anisotropic Eliashberg theory in r²SCAN gives monoclinic Zr3ScN3 (Cm) (spin-orbit: if heavy) a superconducting temperature by anisotropic Eliashberg theory in r2SCAN, with any correction for spin-orbit coupling of 0.1 K.
anisotropic Eliashberg theory in r²SCAN gives TiAl9 (Cmmm) (spin-orbit: if heavy) a superconducting temperature by anisotropic Eliashberg theory in r2SCAN, with any correction for spin-orbit coupling of 0.1 K.
anisotropic Eliashberg theory in r²SCAN gives trigonal Ti6Al2N9H2 (P-3m1) (spin-orbit: if heavy) a superconducting temperature by anisotropic Eliashberg theory in r2SCAN, with any correction for spin-orbit coupling of 6.9 K.
anisotropic Eliashberg theory in r²SCAN gives Ti6Ru6AsP5 (P-62m) (spin-orbit: if heavy) a superconducting temperature by anisotropic Eliashberg theory in r2SCAN, with any correction for spin-orbit coupling of 29.1 K.
anisotropic Eliashberg theory in r²SCAN gives tetragonal Sc5CN4 (I4/m) a superconducting temperature by anisotropic Eliashberg theory in r2SCAN, with any correction for spin-orbit coupling of 0.0 K.
anisotropic Eliashberg theory in r²SCAN predicts that tetragonal scandium dodecaboride (I-42m) (spin-orbit: if heavy) has a superconducting temperature by anisotropic Eliashberg theory in r2SCAN, with any correction for spin-orbit coupling of 2.5 K.
anisotropic Eliashberg theory in r²SCAN predicts that hexagonal Tc3N (P-6m2) (spin-orbit: if heavy) has a superconducting temperature by anisotropic Eliashberg theory in r2SCAN, with any correction for spin-orbit coupling of 2.8 K.
anisotropic Eliashberg theory in r²SCAN predicts that Nb2Ru6B (Fm-3m) (spin-orbit: if heavy) has a superconducting temperature by anisotropic Eliashberg theory in r2SCAN, with any correction for spin-orbit coupling of 1.2 K.
anisotropic Eliashberg theory in r²SCAN gives hexagonal Ti4SiAs3 (P-6m2) (spin-orbit: if heavy) a superconducting temperature by anisotropic Eliashberg theory in r2SCAN, with any correction for spin-orbit coupling of 0.0 K.
anisotropic Eliashberg theory in r²SCAN predicts that Ti4SiN2 (Cmcm) has a superconducting temperature by anisotropic Eliashberg theory in r2SCAN, with any correction for spin-orbit coupling of 0.7 K.
anisotropic Eliashberg theory in r²SCAN predicts that rhombohedral Zr3O2 (R-3c) has a superconducting temperature by anisotropic Eliashberg theory in r2SCAN, with any correction for spin-orbit coupling of 0.0 K.
anisotropic Eliashberg theory in r²SCAN predicts that Ti6Nb2CN7 (R-3m) (spin-orbit: if heavy) has a superconducting temperature by anisotropic Eliashberg theory in r2SCAN, with any correction for spin-orbit coupling of 17.2 K.